* CS2 (Pbcn), P = 2 GPa: HSE06+D3 mass density 1.817 g/cc, nearest-neighbor distance averaged over all atoms 1.539 Å, shortest interatomic distance involving C 1.539 Å [observed: CS2 (Cmce) at ambient pressure: density 1.554 g/cm³]
* LaSc2Si4 (Immm), -1% biaxial strain in the (001) plane: DFT-PBEsol theoretical band-gap energy 0.00 eV